DFT results

| compound | system | functional | remark | net per-cycle Ru growth at 100 °C [atoms/nm²] |
|---|---|---|---|---|
| thermal ALD of Ru on Ru(0001) from Ru(Me-amd)2(CO)2, then O2, then H2 | doses: 10 Pa for 2 s then 100 Pa for 10 s then 100 Pa for 10 s, with 5 s purges, Me-amd: N,N'-dimethylacetamidinate | a mean-field microkinetic model on rev-vdW-DF2 (worse than guessing on published processes) | this model missed its lab check; the model has no sink for the precursor's carbon, so any that stays limits growth; no growth of Ru, with solid RuO2 favoured; that may be false, as this functional puts deposition too far uphill | 0.00 |